Simulation summary

Si: silicon with 1 B and 1 H added, and 3 Si removed, structure 1498f8
functional: PBEsol
E − E_initial: -1.70 eV